Formula, Space group, System, Method, Remark, Result
PrOI, P4/nmm, holes, r²SCAN with spin–orbit coupling, -, highest power factor over relaxation time (300 K) 10 ×10¹⁰ W/(m K² s); highest power factor over relaxation time (600 K) 26 ×10¹⁰ W/(m K² s); highest power factor over relaxation time (900 K) 41 ×10¹⁰ W/(m K² s)
WC-type niobium(III) nitride, -, holes, HSE06 with spin–orbit coupling, -, highest power factor over relaxation time (300 K) 9.7 ×10¹⁰ W/(m K² s); highest power factor over relaxation time (600 K) 33 ×10¹⁰ W/(m K² s); highest power factor over relaxation time (900 K) 63 ×10¹⁰ W/(m K² s)
ZnGa3ON3, "P1, no. 1", holes, r²SCAN with spin–orbit coupling, -, "highest power factor over relaxation time (with a coefficient of at least 100 microvolt per K, 300 K) 11 ×10¹⁰ W/(m K² s)"
Zr2TeS3, "C2/m, no. 12", conduction electrons, HSE06 with spin–orbit coupling, -, highest power factor over relaxation time (300 K) 17 ×10¹⁰ W/(m K² s); highest power factor over relaxation time (600 K) 44 ×10¹⁰ W/(m K² s); highest power factor over relaxation time (900 K) 64 ×10¹⁰ W/(m K² s)
CdC6O4Cl2·3H2O, "C2/c, no. 15", holes, r²SCAN with spin–orbit coupling, "The undoped crystal's own electrons and holes change the coefficient by 10 μV/K or more up to 10¹⁸ per cm³ at 900 K, and the second set's often at heavier doping and lower temperature too. Those values hang on the gap, and on giving electrons and holes the same relaxation time. r2SCAN usually makes a gap too narrow. HSE06 gives these bands a gap of 2.11 eV; The holes are so heavy that they may hop rather than move in bands, which the calculation assumes", highest power factor over relaxation time (300 K) 7.2 ×10¹⁰ W/(m K² s); highest power factor over relaxation time (600 K) 11 ×10¹⁰ W/(m K² s); highest power factor over relaxation time (900 K) 11 ×10¹⁰ W/(m K² s)
Ba3B2N4, P212121, holes, HSE06 with spin–orbit coupling, "The holes are so heavy that they may hop rather than move in bands, which the calculation assumes", highest power factor over relaxation time (300 K) 9.3 ×10¹⁰ W/(m K² s); highest power factor over relaxation time (600 K) 11 ×10¹⁰ W/(m K² s); highest power factor over relaxation time (900 K) 11 ×10¹⁰ W/(m K² s)
tellurite (tellurium(IV) oxide), -, conduction electrons, r²SCAN with spin–orbit coupling, -, highest power factor over relaxation time (300 K) 6.9 ×10¹⁰ W/(m K² s); highest power factor over relaxation time (600 K) 20 ×10¹⁰ W/(m K² s); highest power factor over relaxation time (900 K) 35 ×10¹⁰ W/(m K² s)
Cu3AsO4, "P-43m, no. 215", holes, HSE06 with spin–orbit coupling, -, highest power factor over relaxation time (300 K) 19 ×10¹⁰ W/(m K² s); highest power factor over relaxation time (600 K) 32 ×10¹⁰ W/(m K² s); highest power factor over relaxation time (900 K) 33 ×10¹⁰ W/(m K² s)